First-principles data

HSE06 run on Mg3BN3 (P4/mmm), +1.6% (001) biaxial strain finished: calculated min. direct gap = 1.427 eV
r2SCAN run on BeZnS2 (P-4m2), +3% (001) biaxial strain finished: calculated min. direct gap = 3.592 eV
PBEsol run on ScGaAlN3 (I4mm), at 2.5 GPa finished: calculated min. direct gap = 0.696 eV
LDA+SOC run on SrO2 (Cmcm) finished: calculated min. direct gap = 2.916 eV
LAK run on Sc2O2S (P-3m1) finished: calculated min. direct gap = 3.589 eV
PBEsol run on Ti4Pt4PbSi3 (I-42m) finished: calculated min. direct gap = 0.923 eV
HSE03 run on InGaAl2N4 (I-42m), -2.4% (001) biaxial strain finished: calculated min. direct gap = 2.982 eV
HSE06 run on B5P2AsSb2 (R3m) finished: calculated min. direct gap = 1.938 eV
PBE0 run on AlB2N3 (Cm), [100] axis strained uniaxially by -3% finished: calculated min. direct gap = 5.428 eV
HSE06 run on Ga5AlP3As3 (P3m1) finished: calculated min. direct gap = 1.778 eV
PBEsol run on Cs2OsO2F4 (C2/m), [001] axis strained uniaxially by +1.2% finished: calculated min. direct gap = 1.179 eV
PBEsol run on Ga4Al3PAs6 (R3m), +3% [0001] uniaxial strain, lateral dimensions fixed finished: calculated min. direct gap = 0.650 eV
PBE0 run on Rb2SrMgBi2 (P-4m2) finished: calculated min. direct gap = 1.617 eV, arithmetic mean of the Voigt and Reuss shear moduli = 9.66 GPa, E_VRH = 24.50 GPa, elastic stiffness c11 = 34.60 GPa, elastic stiffness c12 = 9.83 GPa, elastic stiffness c13 = 10.61 GPa
HSE06 run on GaAlBP3 (C2221) finished: calculated min. direct gap = 2.159 eV
HSE06 run on Mg2Zn3Se4Te (Imm2), at 4 GPa finished: calculated min. direct gap = 2.557 eV
GLLB-SC run on CdMg3S2Te2 (Pm), -1.5% (001) biaxial strain finished: calculated min. direct gap = 2.061 eV